Formula & Symmetry & Case & Theory & Remark & Result \\
\hline
tetragonal Y$_{2}$IrIn & P4/mmm & (110) facet, thickness t = 9.7 Å & HSE06 & - & electronic DOS in a window of about ±0.2 eV centered on the Fermi energy 0.544 states/eV per atom \\
Sc$_{4}$InAl & - & (11-20) film, thickness: approx. 7 Å & PBEsol & - & electronic DOS in a window of about ±0.2 eV centered on the Fermi energy 1.393 states/eV per atom \\
Pd$_{2}$Te & - & (001) film, about 12 Å thick, with nickel in place of the outermost palladium & SCAN+rVV10 & - & electronic DOS in a window of about ±0.2 eV centered on the Fermi energy 0.670 states/eV per atom \\
FeCo2Al3 & P4/mmm & (101) surface, 8.0 Å film & r²SCAN & doubtful & electronic DOS in a window of about ±0.2 eV centered on the Fermi energy 0.395 states/eV per atom; spin polarisation of the electronic states near the Fermi level -23.31 %; maximum spin magnetic moment on a single atom 2.643 μ_B \\
ScZrPtPd & - & (110) film, about 9 Å thick, with copper in place of the outermost palladium & LDA & - & electronic DOS in a window of about ±0.2 eV centered on the Fermi energy 0.881 states/eV per atom \\
As3Se4 & R-3m & - & r²SCAN+rVV10 & - & electronic DOS in a window of about ±0.2 eV centered on the Fermi energy 0.427 states/eV per atom \\
tetragonal VMo$_{4}$Ge$_{3}$ & I4/mcm & (101) facet, thickness t = 8.7 Å & HSE06 & - & electronic DOS in a window of about ±0.2 eV centered on the Fermi energy 0.492 states/eV per atom \\
tetragonal LaZn$_{3}$Al & I4mm & (100) facet, thickness t = 6.5 Å & PBEsol & - & electronic DOS in a window of about ±0.2 eV centered on the Fermi energy 0.709 states/eV per atom \\
triclinic Au$_{3}$Ag$_{2}$In$_{2}$ & P$\bar{1}$ & (001) facet, thickness t = 6.6 Å & PBEsol & doubtful & electronic DOS in a window of about ±0.2 eV centered on the Fermi energy 0.371 states/eV per atom \\
Y2Ga2Se & R-3m & (11-20) surface, 8.2 Å film & rSCAN & - & electronic DOS in a window of about ±0.2 eV centered on the Fermi energy 0.465 states/eV per atom \\
tetragonal LuAg$_{4}$ & I4/m & (101) facet, thickness t = 10.5 Å & PBEsol & doubtful & electronic DOS in a window of about ±0.2 eV centered on the Fermi energy 0.480 states/eV per atom \\
tetragonal CaFe$_{2}$SiP & I4mm & (100) facet, thickness t = 3.9 Å & PBEsol & - & electronic DOS in a window of about ±0.2 eV centered on the Fermi energy 0.991 states/eV per atom; spin polarisation of the electronic states near the Fermi level -44.19 %; maximum spin magnetic moment on a single atom 1.601 μ_B \\
orthorhombic HfCoAs & Pnma & (100) facet, thickness t = 9.6 Å & PBEsol & - & electronic DOS in a window of about ±0.2 eV centered on the Fermi energy 0.653 states/eV per atom \\
rhombohedral Ir$_{3}$Co & R$\bar{3}$m & - & HSE06 & - & electronic DOS in a window of about ±0.2 eV centered on the Fermi energy 0.578 states/eV per atom; spin polarisation of the electronic states near the Fermi level -1.68 %; maximum spin magnetic moment on a single atom 2.155 μ_B \\
tetragonal Ti$_{4}$Pd$_{4}$Au$_{3}$ & I4/mmm & (001) facet, thickness t = 15.7 Å & PBEsol & - & electronic DOS in a window of about ±0.2 eV centered on the Fermi energy 1.010 states/eV per atom \\
tetragonal Rh$_{2}$ZnIn$_{2}$ & P4/mbm & (100) facet, thickness t = 9.8 Å & HSE06 & - & electronic DOS in a window of about ±0.2 eV centered on the Fermi energy 0.413 states/eV per atom \\